First-principles data

Crystal & Space group & System & Method & Computed electronic band gap [eV] \\
\hline
NbNiTe$_5$ & #63 & - & HSE06+D3(BJ) & 0.00 \\
Hf6Fe5Ni & Immm & (001) surface, 13.2 Å film & HSE06 & 0.00 \\
FrZnAs & #187 & (11$\bar{2}$0) face, 4.2 Å film & r2SCAN+SOC & 1.45 \\
CoNi$_4$Si$_{10}$ & #87 & (100) face, 8.5 Å film & HSE06 & 0.00 \\
Tl2ZrF6 & P-3m1 & (10-10) surface, 5.3 Å film & AM05 & 5.53 \\
MgSe$_2$ & #12 & (100) face, 9.2 Å film & HSE06 & 0.53 \\
Rh3Sn4 & - & (100) film, about 12 Å thick, with Cu for the outermost Rh & HISS & 0.00 \\
HfZrRuCo & #216 & - & HSE06 & 0.00 \\